Ti₆In₂O (Fm3̄m); hybrid DFT (HSE06); theoretical bandgap 0.40 eV
Cu₃In₂ (P3̄m1); hybrid DFT (HSE06); DOS near EF (about ±0.2 eV) 0.200 states/eV per atom